[WC] HgCu4 in I4/m: density of states N(E) averaged over approximately EF ± 0.2 eV = 0.274 states/eV per atom
[HSE06] C2Ge3Sn in Cm, monoclinic: density of states N(E) averaged over approximately EF ± 0.2 eV = 0.262 states/eV per atom